Simulation summary

α-cristobalite SiO2(101) with a single-silanol density of 4.9 nm⁻², band of the Si-O stretch of OH bonded to Si (mixed with the bend of OH bonded to Si; motion of the slab's own bonds; the lower in wavenumber of 2 such; 3 modes per cell) at the reacting site before the step O-H* + Hf(MeCp)2Me(OMe) → O-Hf(MeCp)2Me* + MeOH, 1.6 nm² cell; DFT-PBEsol (remark: such values missed their lab check in r2SCAN+rVV10); harmonic band position averaged over modes with intensities as weights 894 cm⁻¹
amorphous HfO2 with a surface OH density of 6.7 nm⁻², band of the bend of OH bonded to two Hf (the 2nd highest in wavenumber of 4 such; one mode per cell) at the reacting site before the step O-H* + HfCl4 → O-HfCl3* + HCl, 1.2 nm² cell; DFT-PBEsol (remark: such values missed their lab check in r2SCAN+rVV10; one small patch, and a learned potential made the glass); ν̃_harm 726 cm⁻¹